First-principles data

Compound & Symmetry & Case & Theory & VBM depth below vacuum [eV] \\
\hline
B1 magnesium sulfide & - & (001) face, 12.9 Å thick layer & SCAN & 5.78 \\
BiSbSeS$_2$ & - & nanosheet & PBE+D3(BJ) & 5.75 \\
cryolite-type Na$_3$ScCl$_6$ & - & (010) face, 10.8 Å thick layer & RPBE & 6.67 \\
alpha-cristobalite-like CO2 & P41212 & (001) surface, 8.5 Å film & r²SCAN+D3(BJ) & 9.42 \\